Computed values

Na2PuGeS4 in P2/m | r2SCAN meta-GGA | magnetization M: 0.00 μB per atom
NiY2F8 in C2/m, No. 12 | r2SCAN+U | stiffness matrix element C44: 35.4 GPa | stiffness matrix element C55: 75.9 GPa | stiffness matrix element C66: 24.2 GPa | stiffness matrix element C15: -25.6 GPa | stiffness matrix element C25: 30.6 GPa | stiffness matrix element C35: 8.5 GPa
CoVTi2 in Fm-3m, No. 225 | r2SCAN meta-GGA | magnetization M: 0.46 μB per atom
CrZnSF5 in P1, No. 1 | r2SCAN+U | magnetization M: 0.00 μB per atom
ZnRh2W in P4/mmm, No. 123 | r2SCAN meta-GGA | real dielectric function ε1(633 nm): -0.99 | imaginary part of the relative permittivity at 633 nm: 27
HfVZn4 in F-43m | r2SCAN + SOC | μ₀M_spin: 0.36 T
TiLi2Cs2S4 in P4_2/mcm, No. 132 | r2SCAN+rVV10 shifted to the HSE06 gap | zero-frequency electronic refractive index: 2.03 | ε∞: 4.11 | index of refraction n for 589 nm light: 2.11 | birefringence in the long-wavelength limit: 0.019 | birefringence value (Δn) at λ = 589 nm: 0.024 | Abbe number: 15
NiLaGeSi in Cmcm, No. 63 | r2SCAN meta-GGA | ρλ product along the least favorable axis: 23.4 ×10⁻¹⁶ Ω m²